{"formula": "LaFCl2", "sg": "P63/mmc", "xc": "PET-MAD-S 1.6+D3(BJ) (machine-learned potential)", "average volume per atom [A^3/atom]": 23}
{"formula": "cubic SnCuHf", "sg": "F-43m", "xc": "HSE06", "lowest optical-branch frequency at the BZ center (negative for an imaginary mode) [1/cm]": 158.2}
{"formula": "Sc2Te", "sg": "I4/mmm", "case": "+3% biaxial strain in the (001) plane", "xc": "PBEsol", "remark": "without LO-TO splitting", "ω_max(Γ) [1/cm]": 268}
{"formula": "tetragonal ZrGeSb", "sg": "P4/nmm", "case": "+2% uniaxial deformation along [001]", "xc": "r2SCAN", "average strain perpendicular to the loading direction [%]": -0.420}
{"formula": "hexagonal AuSrSb", "sg": "P-6m2", "case": "-0.8% uniaxial deformation along [11-20]", "xc": "HSE06", "DOS near EF (about ±0.2 eV) [states/eV per atom]": 0.120, "E_strained − E_unstrained [meV atom⁻¹]": 0.637, "axial stress under uniaxial loading (tensile positive) [GPa]": -0.839}
{"formula": "InGaAlBAs2N2", "sg": "P1", "xc": "PBEsol", "Debye temperature derived from elastic moduli [K]": 360.9}
{"formula": "PbPtS3Te", "sg": "P3m1", "xc": "LDA", "remark": "doubtful: it includes the strain energy of another functional's geometry", "E_f [eV/atom]": -0.2}
{"formula": "orthorhombic Ni9Mo2Ti", "sg": "Fmmm", "xc": "LDA", "DOS near EF (about ±0.4 eV) [states/eV per atom]": 0.691}
{"formula": "orthorhombic arsenious sulfide (As2S3)", "sg": "Pnma", "xc": "r2SCAN+D3(BJ)", "remark": "without LO-TO splitting", "ω_max(Γ) [1/cm]": 403}
{"formula": "HfNb2Mo", "sg": "Immm", "xc": "HSE12s", "DOS near EF (about ±0.2 eV) [states/eV per atom]": 0.922, "average Fermi velocity [10⁵ m/s]": 4.652}
{"formula": "cubic AlIrRuTi", "sg": "F-43m", "xc": "RPA@r2SCAN", "E_f [eV/atom]": -1.0}
{"formula": "tetragonal PdPtCuTa", "sg": "I-4m2", "xc": "r2SCAN+SOC", "average volume per atom [A^3/atom]": 15}
{"formula": "tetragonal SnHf2Mg", "sg": "P4/mmm", "xc": "PET-OMAD-S (machine-learned potential)", "E_f [eV/atom]": -0.2}
{"formula": "tetragonal Co4MoTi5", "sg": "P4/mmm", "case": "+0.75% (110) biaxial strain", "xc": "r2SCAN+rVV10", "DOS near EF (about ±0.2 eV) [states/eV per atom]": 0.990, "E_strained − E_unstrained [meV atom⁻¹]": 1.261, "average in-plane normal stress (+ tensile, − compressive) [GPa]": 1.935}
{"formula": "monoclinic PdCaO3", "sg": "C2/m", "xc": "r2SCAN+D3(BJ)-ATM", "lowest optical-branch frequency at the BZ center (negative for an imaginary mode) [1/cm]": -99.47, "direction-averaged optical dielectric constant": 5.839, "orientationally averaged refractive index in the long-wavelength limit": 2.416}
{"formula": "trigonal Cu2LaCaAs2", "sg": "P-3m1", "case": "at the lattice parameters of CaLaPd2As2", "xc": "r2SCAN+rVV10", "DOS near EF (about ±0.2 eV) [states/eV per atom]": 0.311}
{"formula": "CoAl4", "sg": "I4/mmm", "xc": "r2SCAN", "lowest optical-branch frequency at the BZ center (negative for an imaginary mode) [1/cm]": 98.65}
{"formula": "monoclinic Ga3AlIn2P4Sb2", "sg": "Cm", "xc": "PBEsol", "E_f [eV/atom]": -0.2}
{"formula": "hexagonal ZnEuSi", "sg": "P63/mmc", "xc": "PBEsol", "remark": "without LO-TO splitting", "ω_max(Γ) [1/cm]": 322}
{"formula": "Ag2AlGaS4", "sg": "I-4", "xc": "r2SCAN+D3(BJ)-ATM", "electron effective mass m* [m₀]": 0.22}
{"formula": "RbKCaH4", "sg": "I4mm", "case": "+5.4% shear strain between [001] and [100]", "xc": "r2SCAN", "lowest optical-branch frequency at the BZ center (negative for an imaginary mode) [1/cm]": 66.40, "direction-averaged optical dielectric constant": 2.764, "orientationally averaged refractive index in the long-wavelength limit": 1.663}
{"formula": "rhombohedral ScGdO2", "sg": "R-3m", "xc": "optB86b-vdW+U", "maximum spin magnetic moment on a single atom [μB]": 6.846}
{"formula": "orthorhombic Zr4N", "sg": "Cmmm", "xc": "HISS", "average volume per atom [A^3/atom]": 19}
{"formula": "tetragonal ZnPt2Fe", "sg": "P4/mmm", "xc": "SOGGA", "net magnetization [Bohr magnetons per atom]": 0.9}